Calculated properties

Crystal, Space group, Method, Remark, Result
rhombohedral ordered Hg0.2Zn0.8S0.4Se0.6, "R3m, no. 160", HSE06, -, lowest optical phonon at the zone centre (negative if imaginary) 28.19 cm⁻¹
triclinic CdPb3Ga4O10, "P1, no. 1", HSE06, -, computed smallest direct gap 3.606 eV
KGeO6I, P312, LAK, doubtful, hole mass (harmonic mean over directions) 4.956 m_e
orthorhombic BaAg2InSn, "Imm2, no. 44", PET-OMat-S (machine-learned potential), -, formation energy -0.33 eV per atom